orthorhombic C1 Sn1 Ti2 (space group Ama2, orthorhombic) was studied in MACE-MPA-0 (machine-learned potential), where its formation energy equals 0.26 eV/atom.